DFT-r2SCAN predicts that the (100) surface of IrRh2Co4 in C2/m (8.5 Å film) has a density of states within about 0.2 eV of the Fermi energy of 0.957 states/eV per atom, a spin polarization P close to the Fermi level of -50.73 % and a largest atomic spin magnetic moment of 2.094 μ_B.
SevenNet-l3i5 (machine-learned potential) gives a Zr atom occupying a Ti lattice site (Zr_Ti) in titanium nickel silicide (Ti2Ni3Si4) in P21/c (substituted fraction x = 1/8) a substitutional energy of -0.36 eV.
DFT-r2SCAN predicts that Cd substituting for Ga (site 1 of 2) in Cs3GaP2 in P21/c (1 in 8) has a calculated maximum gap around the Fermi energy of 1.212 eV and a calculated occupied-unoccupied gap of 0.000 eV.
DFT-PBEsol predicts that terbium cobalt boride (TbCo2B2) in I4/mmm (remark: not the ground state) has a density of states within about 0.2 eV of the Fermi energy of 1.179 states/eV per atom, a spin polarization P close to the Fermi level of -72.54 % and a largest atomic spin magnetic moment of 5.964 μ_B.
DFT-r2SCAN predicts that Ca3MgAg2 in P4/mmm has a mean atomic volume of 27.2 Å³ per atom.
r2SCAN+SOC gives the (001) surface plane of Ta-Al compound Ta2Al in I41/amd (6.5 Å thick film) a calculated electronic band gap of 0.00 eV. Experiment gives bulk Ta2Al (P42/mnm) a band gap of 0 eV (metallic, no gap).
DFT-HSE06 gives LuScMnFe3C4 in C2 a ΔHf of 0.27 eV per atom.
optPBE-vdW gives TaCo6Ga in P4/mmm a density of states within about 0.4 eV of the Fermi energy of 1.319 states/eV per atom, a spin polarization P close to the Fermi level of -44.86 % and a largest atomic spin magnetic moment of 1.378 μ_B.
HSE12s predicts that Cu8Ge in I4/mmm has a density of states within about 0.2 eV of the Fermi energy of 0.204 states/eV per atom.
DFT (LDA) gives the (001) surface plane of magnesium sulfide (MgS2) in Pa-3 (15.2 Å thick film) (remark: doubtful: it includes the strain energy of another functional's geometry) a surface energy γ of 0.59 J/m^2.
DFT-PBEsol gives a Pd atom occupying a Pt lattice site (Pd_Pt) (next to 2 Co, 4 Fe, 2 Ni and 4 Pt) in Fe-Co-Pt-Ni compound Fe4Co2Pt5Ni5 in Amm2 (substituted fraction x = 1/10) a density of states within about 0.4 eV of the Fermi energy of 0.863 states/eV per atom, a spin polarization P close to the Fermi level of -48.63 %, a net spin magnetization integrated over the cell of 40.35 μ_B and a largest atomic spin magnetic moment of 2.994 μ_B.
DFT-PBEsol gives a (110) surface slab of Ta-Mn-Ru compound Ta3MnRu2 (thickness ≈ 9 Å, V substituted for the outermost Mn) a mean nearest-neighbour distance of 2.616 Å, a vertical distance between the top and bottom atoms of 6.770 Å and a dNN between a substituted site and the rest of the film of 2.591 Å.
BEEF-vdW predicts that a (110) surface slab of Mn-Pt-Cu-Al compound MnPtCuAl (thickness ≈ 11 Å, In substituted for the outermost Al) has a work function of 4.58 eV.
DD-RSH-CAM+SOC predicts that neutral La on the Au site (La_Au) in LaAuOS in Cmme (32 atoms per supercell) has a calculated maximum gap around the Fermi energy of 1.005 eV and a calculated occupied-unoccupied gap of 1.005 eV.
vdW-DF-cx gives the Ta-Ir compound TaIr in Pmma (remark: doubtful: it includes the strain energy of another functional's geometry) a ΔHf of -0.60 eV per atom.
DFT-HSE06 gives an Al atom occupying a Zn lattice site (Al_Zn) in Ti-Pt-Zn compound Ti2Pt3Zn2 in R-3m (substituted fraction x = 1/8) (remark: doubtful: it includes the strain energy of another functional's geometry) a substitutional energy of -0.52 eV.
DFT-PBEsol predicts that the Fe-Pd-Mn-Co compound Fe2PdMnCo5 in Cm (remark: doubtful) has a mean atomic volume of 11.0 Å³ per atom.
DFT-HSE06 gives the (110) surface plane of V-Pt compound VPt4 in I4/m (13.0 Å thick film) a work function of 4.97 eV.
DFT-PBEsol gives a Mn atom occupying a Fe lattice site (Mn_Fe) in Fe-Co-Pt-Ni compound Fe2CoPtNi8 in P2/m (substituted fraction x = 1/4) a lattice parameter along the a axis of 5.015 Å, a b of 3.506 Å, a lattice parameter c of 7.899 Å, a ⟨dNN⟩ (dopant site, 12-fold coordination) of 2.492 Å and a volume change per atom of 0.359 %.
r2SCAN+SOC predicts that the (10-10) surface plane of magnesium copper antimonide (MgCuSb) in P63mc (7.5 Å thick film) has a density of states within about 0.2 eV of the Fermi energy of 0.185 states/eV per atom.
optB86b-vdW predicts that Cs substituting for K in KBrF6 in R-3m (1 in 8) (remark: doubtful: it includes the strain energy of another functional's geometry) has a substitutional energy of -0.05 eV.
DFT-HSE06 predicts that the (11-20) surface plane of Co-Cu-Sn compound CoCuSn2 in P-6m2 (10.0 Å thick film) (remark: doubtful) has a work function of 4.49 eV.
DFT-r2SCAN gives the (001) Ti2BN surface in Cmcm (7.5 Å thick film) a mean nearest-neighbour distance of 1.945 Å, a slab thickness d between the centres of the outermost atoms of 6.173 Å and a shortest interatomic contact of 1.739 Å.
DFT-r2SCAN gives the Zn-Ga compound Zn3Ga5 in R-3m a bulk elastic modulus of 66 GPa.
DFT-r2SCAN predicts that BeZnS2 in Pmc21 has a calculated smallest valence-to-conduction band gap at the same k-point of 3.883 eV.
DFT-r2SCAN gives a Nb atom occupying a Si lattice site (Nb_Si) in C40 CrSi2 (substituted fraction x = 1/18) a lattice parameter along the a axis of 4.409 Å, a lattice parameter c of 6.390 Å, a ⟨dNN⟩ (dopant site, 10-fold coordination) of 2.587 Å and a volume change per atom of 3.168 %.
DFT-r2SCAN gives neutral H in an interstitial position (H_i) in Ba2CoSi2O7 in C2/c (24 atoms per supercell) a net spin magnetization integrated over the cell of 5 μ_B and a largest atomic spin magnetic moment of 2.538 μ_B.
TM gives a Br atom occupying a Se lattice site (Br_Se) (site 2 of 3) in Na2GeSe3 in P21/c (substituted fraction x = 1/24) a net spin magnetization integrated over the cell of 0.998 μ_B and a largest atomic spin magnetic moment of 0.236 μ_B.
HISS gives the (010) surface of CaMg2S3 in Immm (8.1 Å film) (remark: doubtful: it includes the strain energy of another functional's geometry) a surface energy γ of 0.43 J/m^2.
rVV10 predicts that a freestanding sheet of Hf2TiSe4Te2 in C2/m (1-layer) has a density of states within about 0.2 eV of the Fermi energy of 0.296 states/eV per atom.
MS-B86bl gives magnesium mercury telluride (MgHg2Te3) in Cc (remark: doubtful: it includes the strain energy of another functional's geometry) a ΔHf of -0.44 eV per atom.
DFT-HSE06 predicts that a Bi atom occupying a Cu lattice site (Bi_Cu) in stannite-type Cu2ZnSnSe4 (substituted fraction x = 1/10) (remark: doubtful) has a substitutional energy of 2.97 eV.